| Crystal | Symmetry | Case | Theory | Remark | Calculated electronic band gap [eV] | measured |
|---|---|---|---|---|---|---|
| cubic strontium fluoride | - | - | PBE0 | - | 9.85 | - |
| Ag4SO | P-43m | - | r²SCAN | - | 1.07 | - |
| MgSc2Ga2 | P4/mbm | (100) surface, 3.6 Å film | GGA-PBEsol | - | 0.00 | - |
| GaInSb$_2$ | P3m1 | (11$\bar{2}$0) surface plane, slab thickness = 8.9 Å | HSE | - | 1.49 | bulk Ga0.5In0.5Sb (alloy, F-43m): band gap 0.34 eV |
| Ga$_4$Te$_2$SeS | #6 | - | r²SCAN | - | 0.75 | - |
| Co$_3$LiNa$_2$O$_6$ | C2/m | (100) surface plane, slab thickness = 6.3 Å | GGA-PBE | - | 0.35 | - |
| SnGeO4 | Cmmm | (010) surface, 13.3 Å film | HSE06@PBE | - | 2.29 | - |
| Hf$_2$N$_5$Ti$_2$Zr | C2/m | - | r²SCAN | - | 0.00 | - |
| CaMgF4 | Pmmn | - | GGA-PBEsol | - | 6.28 | - |
| Cd6Mg5HgS6Te6 | P31m | - | HSE | - | 1.28 | - |
| AlBN$_2$ | Pmc2$_1$ | - | GGA-PBEsol | - | 4.04 | - |
| sinoite (disilicon dinitride oxide) | - | - | B3LYP+D3(BJ) | - | 6.77 | - |
| wurtzite AlN | P63mc | - | GGA-PBEsol | - | 4.11 | band gap 6.2 eV (2H, direct) |
| low cristobalite (silica) | - | (100) surface plane, slab thickness = 5.0 Å | HSE06@PBE | - | 7.62 | bulk SiO2 (phase not stated): band gap 9.0 eV (300 K) |
| AgP2 | P21/c | (001) surface, 14.5 Å film | HSE06@PBE | - | 0.67 | - |
| 2H-tungsten disulfide | - | - | LAK | - | 1.17 | band gap 1.3 eV (2H, indirect) |
| LiN$_2$P | I$\bar{4}$2d | (110) surface plane, slab thickness = 8.1 Å | PBE+D3(BJ) | - | 2.85 | - |
| MoSTe | P$\bar{3}$m1 | nanosheet, 4 layers thick | PBE+D3(BJ) | doubtful: the gap is so narrow that the bands may be crossed or inverted | 0.10 | - |
| CdInMg$_6$ | P4/mmm | - | DFT-LDA | - | 0.00 | - |
| cubic indium nitride | - | - | HSEsol | - | 0.49 | band gap 0.61 eV (zincblende, direct) |
| Ca$_4$O$_5$S$_7$Zr$_4$ | P1 | - | HSE06@PBE | - | 3.28 | - |
| rutile germanium dioxide | - | (100) surface plane, slab thickness = 9.0 Å | HSE06@PBE | - | 3.60 | bulk GeO2 (rutile, P42/mnm): optical gap 5.35 eV (direct-allowed transition) |
| Ge$_3$O$_8$Si | P3 | - | AM05 | - | 3.26 | - |
| lead selenide | Cmcm | nanosheet, number of layers: 1 | HSEsol | - | 1.76 | bulk PbSe (cubic, Fm-3m): band gap 0.28 eV (direct) |